First-principles data

Q: What does r2SCAN+rVV10 give for a self-trapped hole polaron in ZnInAsTe [#160] (remark: no self-trapped carrier was found)?
A: The trapping energy E$_{trap}$ is 0.00 eV.

Task: estimate the r2SCAN result for a small electron polaron in SrTiO$_3$ (strontium titanium trioxide) [#99] (remark: By its imaginary polar vibration the perfect crystal would distort at 0 K, and these numbers are for the undistorted form; no self-trapped carrier was found).
Answer: trapping energy E$_{trap}$ 0.00 eV

Q: What does r2SCAN give for a self-trapped electron in CaSi2O5 [P-1]?
A: The trapping energy E$_{trap}$ is 0.50 eV, the energy level below the conduction band minimum is 2.86 eV and the lattice distortion energy is 2.36 eV.

Task: estimate the r2SCAN result for a self-trapped hole polaron in BaSi$_2$P$_2$ [#105] (remark: no self-trapped carrier was found).
Answer: trapping energy E$_{trap}$ 0.00 eV